Compound, Symmetry, Theory, Interband ε2 (3 eV), Interband ε2 (5 eV)
Ir1 Pt2 Rh1, P4/nmm, r2SCAN meta-GGA, 14, 4.1
Pd2 Rh1 Zn5, I4/mmm, r2SCAN meta-GGA, 9.4, 7.3
B2 C1 La1 Pd2, I4/mmm, r2SCAN meta-GGA, 12, 6.9
Al1 Pd6 Y12, Im-3, r2SCAN meta-GGA, 8.3, 6.8